{"compound": "ScGaGeSiO7", "space_group": "P1", "system": "(001) in-plane biaxial strain of -3%", "method": "GGA-PBEsol", "lowest ω_opt(Γ) (< 0 if imaginary) [1/cm]": 115.2, "average high-frequency dielectric constant": 3.770, "directionally averaged long-wavelength refractive index": 1.942}
{"compound": "GaS (gallium(II) sulfide)", "system": "2D slab", "method": "PET-OMAD-S (machine-learned potential)", "lowest ω_opt(Γ) (< 0 if imaginary) [1/cm]": 66.64}
{"compound": "InSbSeTe2", "space_group": "Imm2", "method": "PET-MAD-S 1.6 (machine-learned potential)", "lowest ω_opt(Γ) (< 0 if imaginary) [1/cm]": -37.37}
{"compound": "Ba2SbI", "space_group": "P4/mmm", "system": "(001) in-plane biaxial strain of +1.6%", "method": "PET-OMAD-S (machine-learned potential)", "lowest ω_opt(Γ) (< 0 if imaginary) [1/cm]": 31.39}
{"compound": "LaAgO2", "space_group": "R-3m", "system": "P = 10 GPa", "method": "GGA-PBEsol", "lowest ω_opt(Γ) (< 0 if imaginary) [1/cm]": 82.38, "average high-frequency dielectric constant": 5.216, "directionally averaged long-wavelength refractive index": 2.284, "birefringence Δn (ne − no)": -0.113}
{"compound": "Sc2Sb2SeSTe4", "space_group": "Imm2", "method": "PET-OMat-S (machine-learned potential)", "lowest ω_opt(Γ) (< 0 if imaginary) [1/cm]": -132.1}
{"compound": "NiAs-type niobium monosulfide", "method": "LDA", "lowest ω_opt(Γ) (< 0 if imaginary) [1/cm]": 158.9}
{"compound": "ZrSiO4", "space_group": "F-43m", "system": "at 5 GPa", "method": "r²SCAN", "lowest ω_opt(Γ) (< 0 if imaginary) [1/cm]": -119.7}
{"compound": "MgZnSe2", "space_group": "R3m", "system": "-0.75% biaxial strain in the (0001) plane", "method": "PET-MAD-S 1.6 (machine-learned potential)", "lowest ω_opt(Γ) (< 0 if imaginary) [1/cm]": 54.92}
{"compound": "Ti2TaC2N", "space_group": "I4mm", "method": "PET-OMat-S (machine-learned potential)", "lowest ω_opt(Γ) (< 0 if imaginary) [1/cm]": 168.6}
{"compound": "hexagonal yttrium oxide", "space_group": "P-3m1", "experiment": "Y2O3 (Ia-3): electronic permittivity 3.64, refractive index 1.87 (at 5000 nm)", "method": "GGA-PBEsol", "lowest ω_opt(Γ) (< 0 if imaginary) [1/cm]": 140.1, "average high-frequency dielectric constant": 4.503, "directionally averaged long-wavelength refractive index": 2.122, "birefringence Δn (ne − no)": -0.042}
{"compound": "NaHF2 (sodium bifluoride)", "space_group": "R-3m", "system": "uniaxial strain ε = -3.6% along [0001]", "method": "optB86b-vdW", "lowest ω_opt(Γ) (< 0 if imaginary) [1/cm]": 162.8}
{"compound": "SnTi3S8", "space_group": "P-4", "method": "GFN1-xTB (tight binding)", "remark": "doubtful: it relaxed to a cell whose proportions differ from the given one's by over 8%", "lowest ω_opt(Γ) (< 0 if imaginary) [1/cm]": 35.27}
{"compound": "Ga5PAs3Sb", "space_group": "R3m", "system": "fixed In5PAs3Sb cell", "method": "r²SCAN", "lowest ω_opt(Γ) (< 0 if imaginary) [1/cm]": 40.07}
{"compound": "W3AlC2", "space_group": "P63/mmc", "method": "GGA-PBE", "lowest ω_opt(Γ) (< 0 if imaginary) [1/cm]": 29.14}
{"compound": "Na2PbCuBr6", "space_group": "Fm-3m", "method": "PET-OMat-S (machine-learned potential)", "lowest ω_opt(Γ) (< 0 if imaginary) [1/cm]": -77.90}